According to r2SCAN+rVV10, F-covered W(110) at a coverage of 21.2 F atoms/nm², starting from the clean surface (A = 0.85 nm² per surface cell) (remark: a rebuilt layer, which a real surface needn't reach) has a mean Bader charge (added F bonded to 2 W) of -0.68 e and a mean F-W bond length (added F bonded to 2 W) of 2.080 Å.
According to r2SCAN+rVV10, α-quartz SiO2(0001) with 9.7 geminal silanols per nm², after adsorbing 1.4 HF per nm² (1.44 nm² cell) has a mean Bader charge (added H bonded to 1 O) of 0.59 e and a mean H-O bond length (added H bonded to 1 O) of 0.961 Å.
According to r2SCAN+rVV10, hydroxylated β-Ga2O3(010) (5.8 terminal and 5.8 bridging OH/nm²) after adsorption of 1.5 HCl/nm² (A = 1.37 nm² per surface cell) has a mean Bader charge (added H bonded to 1 O) of 0.64 e and a mean H-O bond length (added H bonded to 1 O) of 0.972 Å.
According to r2SCAN+rVV10, Cl/O/Mo(110) (14.3 Cl nm⁻² adsorbed after ½ ML O in threefold hollows with 2×1 order) (A = 1.12 nm² per surface cell) (remark: a rebuilt layer, which a real surface needn't reach) has a mean Bader charge (added Cl bonded to 1 Mo) of -0.50 e and a mean Cl-Mo bond length (added Cl bonded to 1 Mo) of 2.279 Å.
At the r2SCAN+rVV10 level, N-covered Ir(111) at a coverage of 11.8 N atoms/nm², starting from the clean surface (A = 0.76 nm² per surface cell) shows a mean Bader charge (added N bonded to 3 Ir, in an fcc hollow) of -0.66 e and a mean N-Ir bond length (added N bonded to 3 Ir, in an fcc hollow) of 1.978 Å.
According to r2SCAN+rVV10, OH-terminated a-InGaZnO4 with 3.4 HF/nm² adsorbed (rearranged structure) (A = 1.16 nm² per surface cell) (remark: a rebuilt layer, which a real surface needn't reach; one patch of a glass that a learned potential made) has a mean Bader charge (added H bonded to 1 O) of 0.65 e and a mean H-O bond length (added H bonded to 1 O) of 1.002 Å.
According to r2SCAN+rVV10, hydroxylated monoclinic ZrO2(-111) with 4.5 μ-OH per nm², after adsorbing 6.0 HCl/nm² (A = 1.33 nm² per surface cell) (remark: a rebuilt layer, which a real surface needn't reach) has a mean Bader charge (added Cl bonded to 1 Zr) of -0.69 e and a mean Cl-Zr bond length (added Cl bonded to 1 Zr) of 2.534 Å.
According to r2SCAN+rVV10, initially bare Ag(111), after adsorbing 10.4 I per nm² (0.86 nm² cell) (remark: a rebuilt layer, which a real surface needn't reach) has a mean Bader charge (added I bonded to 4 Ag) of -0.30 e and a mean I-Ag bond length (added I bonded to 4 Ag) of 2.997 Å.
At the r2SCAN+rVV10 level, initially bare Cu(110), after adsorbing 5.6 I per nm² (0.72 nm² cell) shows a mean Bader charge (added I bonded to 5 Cu) of -0.34 e and a mean I-Cu bond length (added I bonded to 5 Cu) of 2.851 Å.
At the r2SCAN+rVV10 level, an initially bare amorphous HfO2 slab with 5.0 O/nm² removed and 2 F added in place of each (A = 1.20 nm² per surface cell) (remark: a rebuilt layer, which a real surface needn't reach; one patch of a glass that a learned potential made) shows a mean Bader charge (added F bonded to 2 Hf) of -0.76 e and a mean F-Hf bond length (added F bonded to 2 Hf) of 2.119 Å.
According to r2SCAN+rVV10, GaN(0001), with OH on three in four of the top Ga atoms and H2O on the rest, after adsorbing 1.0 HCl per nm² (1.05 nm² cell) (remark: the polar slab has an unscreened field; the starting surface has a lower form) has a mean Bader charge (added Cl bonded to 1 Ga) of -0.64 e and a mean Cl-Ga bond length (added Cl bonded to 1 Ga) of 2.207 Å.
According to r2SCAN+rVV10, InP(110) (initially clean) + 6.1 HBr(ads) per nm² (A = 1.47 nm² per surface cell) (remark: a rebuilt layer, which a real surface needn't reach) has a mean Bader charge (added H bonded to 1 P) of -0.45 e and a mean H-P bond length (added H bonded to 1 P) of 1.411 Å.
According to r2SCAN+rVV10, Si0.5Ge0.5(100)-(2×1), with one H on each dimer atom, after adsorbing 3.3 O per nm² (1.23 nm² cell) (remark: a rebuilt layer, which a real surface needn't reach; one random arrangement of the alloy) has a mean Bader charge (added O bonded to 2 Si, with at least one of those over 0.6 Å above it) of -1.70 e and a mean O-Si bond length (added O bonded to 2 Si, with at least one of those over 0.6 Å above it) of 1.635 Å.
At the r2SCAN+rVV10 level, a β-phase Si3N4(0001) surface carrying 6.0 fluorine atoms and 6.0 NH groups per nm² on which 2.7 nitrogen atoms per nm² have then been exchanged for 3 F apiece (A = 1.50 nm² per surface cell) (remark: a rebuilt layer, which a real surface needn't reach; this coverage is unstable against its neighbours, or a lower structure was missed) shows a mean Bader charge (added F bonded to 1 Si) of -0.87 e and a mean F-Si bond length (added F bonded to 1 Si) of 1.590 Å.
At the r2SCAN+rVV10 level, originally adsorbate-free NiSi(010) (space group setting Pnma, shortest cell edge b) after an uptake of 3.5 H atoms/nm² (A = 1.13 nm² per surface cell) (remark: the starting surface has a lower form) shows a mean Bader charge (added H bonded to 1 Si) of -0.67 e and a mean H-Si bond length (added H bonded to 1 Si) of 1.497 Å.
According to r2SCAN+rVV10, O-covered Ru(0001) at a coverage of 15.9 O atoms/nm², starting from the clean surface (A = 0.76 nm² per surface cell) has a mean Bader charge (added O bonded to 3 Ru, in an hcp hollow) of -0.77 e and a mean O-Ru bond length (added O bonded to 3 Ru, in an hcp hollow) of 1.963 Å.